Computed values

| Crystal | Method | Remark | Migration barrier of the pair of substitutional F and a vacancy on Ir sites [eV] | Migration barrier of the interstitial F [eV] |
|---|---|---|---|---|
| F diffusion in bulk Ir | r2SCAN meta-GGA | this method missed its lab check | 2.64 | 1.59 |